{"compound": "YPt2Al2", "space_group": "I4/mmm, No. 139", "system": "wavelength: 633, thickness: 10", "method": "PBE", "lowest principal plasma energy [eV]": 5.04, "633 nm reflectivity [%]": 67, "plasmonic figure of merit −ε′/ε″ at 633 nm": 0.95, "CIELAB lightness": 81, "CIELAB red–green component": -1, "b* color value (+ yellow, − blue)": 21}
{"compound": "TaNbCCl2", "space_group": "R3m, No. 160", "method": "r2SCAN+rVV10", "lowest principal plasma energy [eV]": 1.18, "planar-surface αs [%]": 61, "plasmonic figure of merit −ε′/ε″ at 633 nm": 0.00, "633 nm reflectivity [%]": 35}
{"compound": "RbCu2S2", "space_group": "Pnnm, No. 58", "method": "r2SCAN", "lowest principal plasma energy [eV]": 0.31, "planar-surface αs [%]": 67, "ratio of the second-largest to the largest principal plasma energy": 0.74}
{"compound": "PtZn6Ge", "space_group": "Fm-3m, No. 225", "system": "wavelength: 532, thickness: 10", "method": "PBEsol", "lowest principal plasma energy [eV]": 7.30, "532 nm reflectivity [%]": 77, "plasmonic figure of merit −ε′/ε″ at 532 nm": 1.29, "CIELAB lightness": 90, "CIELAB red–green component": -2, "b* color value (+ yellow, − blue)": 4}
{"compound": "Ta2BS2", "space_group": "P-3m1, No. 164", "system": "wavelength: 633, thickness: 10", "method": "PBE", "lowest principal plasma energy [eV]": 0.43, "633 nm reflectivity [%]": 25, "plasmonic figure of merit −ε′/ε″ at 633 nm": 0.00, "CIELAB lightness": 61, "CIELAB red–green component": -3, "b* color value (+ yellow, − blue)": -5}
{"compound": "Na2AuIn", "space_group": "F-43m, No. 216", "method": "r2SCAN", "lowest principal plasma energy [eV]": 6.03, "planar-surface αs [%]": 31, "plasmonic figure of merit −ε′/ε″ at 633 nm": 1.94, "633 nm reflectivity [%]": 77, "light transmittance τv of a layer of thickness 10 nm under daylight illumination [%]": 61, "polarization contrast in reflectance at 633 nm [points]": 0}
{"compound": "CsPd5CdS2", "space_group": "P4/mmm, No. 123", "system": "wavelength: 633, thickness: 10", "method": "PBEsol", "lowest principal plasma energy [eV]": 1.52, "633 nm reflectivity [%]": 59, "plasmonic figure of merit −ε′/ε″ at 633 nm": 0.19, "CIELAB lightness": 82, "CIELAB red–green component": -4, "b* color value (+ yellow, − blue)": 14}
{"compound": "SrSb3", "space_group": "Fm-3m, No. 225", "system": "wavelength: 532, thickness: 10", "method": "PBEsol", "lowest principal plasma energy [eV]": 5.82, "532 nm reflectivity [%]": 77, "plasmonic figure of merit −ε′/ε″ at 532 nm": 0.87, "CIELAB lightness": 88, "CIELAB red–green component": -7, "b* color value (+ yellow, − blue)": -3}
{"compound": "TaRh2B2", "space_group": "P3_1, No. 144", "system": "wavelength: 633, thickness: 10", "method": "r2SCAN", "lowest principal plasma energy [eV]": 1.64, "633 nm reflectivity [%]": 54, "plasmonic figure of merit −ε′/ε″ at 633 nm": 0.00, "CIELAB lightness": 79, "CIELAB red–green component": -1, "b* color value (+ yellow, − blue)": -1}
{"compound": "MgCuSn", "space_group": "P4/nmm, No. 129", "system": "wavelength: 633, thickness: 10", "method": "PBEsol", "lowest principal plasma energy [eV]": 4.94, "633 nm reflectivity [%]": 32, "plasmonic figure of merit −ε′/ε″ at 633 nm": 0.00, "CIELAB lightness": 77, "CIELAB red–green component": -13, "b* color value (+ yellow, − blue)": -13}
{"compound": "Ba2TiNbO6", "space_group": "Fm-3m", "method": "r2SCAN", "lowest principal plasma energy [eV]": 3.43, "planar-surface αs [%]": 63, "light transmittance τv of a layer of thickness 200 nm under daylight illumination [%]": 71}
{"compound": "PtGaGe", "space_group": "F-43m, No. 216", "system": "wavelength: 300, thickness: 10", "method": "PBEsol", "lowest principal plasma energy [eV]": 6.75, "ratio of the second-largest to the largest principal plasma energy": 1, "300 nm reflectivity [%]": 53, "plasmonic figure of merit −ε′/ε″ at 300 nm": 0.63, "CIELAB lightness": 79, "CIELAB red–green component": 4}
{"compound": "Li5Mg3Pd5Ge5", "space_group": "R3m, No. 160", "method": "r2SCAN", "lowest principal plasma energy [eV]": 4.96, "planar-surface αs [%]": 21, "plasmonic figure of merit −ε′/ε″ at 532 nm": 3.01, "532 nm reflectivity [%]": 79, "light transmittance τv of a layer of thickness 10 nm under daylight illumination [%]": 71, "polarization contrast in reflectance at 532 nm [points]": 1}
{"compound": "YSiBr", "space_group": "P-3m1, No. 164", "system": "wavelength: 633, thickness: 10", "method": "PBE", "lowest principal plasma energy [eV]": 0.15, "633 nm reflectivity [%]": 45, "plasmonic figure of merit −ε′/ε″ at 633 nm": 0.00, "CIELAB lightness": 66, "CIELAB red–green component": 8, "b* color value (+ yellow, − blue)": 4}
{"compound": "ThNiAsN", "space_group": "P4/nmm, No. 129", "method": "r2SCAN+rVV10", "lowest principal plasma energy [eV]": 0.75, "planar-surface αs [%]": 59, "plasmonic figure of merit −ε′/ε″ at 633 nm": 0.00, "633 nm reflectivity [%]": 36}
{"compound": "CaBiI", "space_group": "P4/nmm", "method": "r2SCAN", "lowest principal plasma energy [eV]": 0.45, "planar-surface αs [%]": 43, "plasmonic figure of merit −ε′/ε″ at 633 nm": 0.21, "633 nm reflectivity [%]": 65, "light transmittance τv of a layer of thickness 10 nm under daylight illumination [%]": 80, "polarization contrast in reflectance at 633 nm [points]": 57}
{"compound": "RbTa2O2Cl4", "space_group": "Pmm2, No. 25", "method": "r2SCAN+rVV10", "lowest principal plasma energy [eV]": 0.08, "planar-surface αs [%]": 69, "plasmonic figure of merit −ε′/ε″ at 633 nm": 0.00, "633 nm reflectivity [%]": 37}
{"compound": "Ra3BaPt2", "space_group": "R3m, No. 160", "system": "wavelength: 633, thickness: 10", "method": "r2SCAN", "lowest principal plasma energy [eV]": 2.54, "ratio of the second-largest to the largest principal plasma energy": 0.99, "633 nm reflectivity [%]": 41, "plasmonic figure of merit −ε′/ε″ at 633 nm": 0.21, "CIELAB lightness": 65, "CIELAB red–green component": 2}
{"compound": "Hg2AuSbF6", "space_group": "R-3, No. 148", "method": "r2SCAN+rVV10", "lowest principal plasma energy [eV]": 0.14, "planar-surface αs [%]": 39, "plasmonic figure of merit −ε′/ε″ at 633 nm": 8.24, "633 nm reflectivity [%]": 66}
{"compound": "LiTe2", "space_group": "P-3m1, No. 164", "method": "r2SCAN", "lowest principal plasma energy [eV]": 4.11, "planar-surface αs [%]": 30, "plasmonic figure of merit −ε′/ε″ at 250 nm": 0.00, "250 nm reflectivity [%]": 10, "light transmittance τv of a layer of thickness 10 nm under daylight illumination [%]": 23, "polarization contrast in reflectance at 250 nm [points]": 10}
{"compound": "BaYSi4", "space_group": "P6/mmm, No. 191", "system": "wavelength: 633, thickness: 10", "method": "PBE", "lowest principal plasma energy [eV]": 2.82, "633 nm reflectivity [%]": 67, "plasmonic figure of merit −ε′/ε″ at 633 nm": 0.63, "CIELAB lightness": 83, "CIELAB red–green component": 1, "b* color value (+ yellow, − blue)": 5}
{"compound": "TcRuAl2", "space_group": "Fm-3m, No. 225", "system": "wavelength: 633, thickness: 10", "method": "PBEsol", "lowest principal plasma energy [eV]": 8.00, "ratio of the second-largest to the largest principal plasma energy": 1, "photon-energy span of the optically clear window above the lowest-lying plasmon mode [eV]": 0.00, "633 nm reflectivity [%]": 85, "plasmonic figure of merit −ε′/ε″ at 633 nm": 3.59, "CIELAB lightness": 76}
{"compound": "HfZr2B4Cl2", "space_group": "P-3m1, No. 164", "system": "wavelength: 633, thickness: 10", "method": "r2SCAN", "lowest principal plasma energy [eV]": 0.44, "633 nm reflectivity [%]": 38, "plasmonic figure of merit −ε′/ε″ at 633 nm": 0.00, "CIELAB lightness": 69, "CIELAB red–green component": -1, "b* color value (+ yellow, − blue)": -3}
{"compound": "Li4H3", "space_group": "R3m, No. 160", "method": "r2SCAN", "lowest principal plasma energy [eV]": 0.80, "planar-surface αs [%]": 58, "plasmonic figure of merit −ε′/ε″ at 633 nm": 0.00, "633 nm reflectivity [%]": 33, "light transmittance τv of a layer of thickness 10 nm under daylight illumination [%]": 93}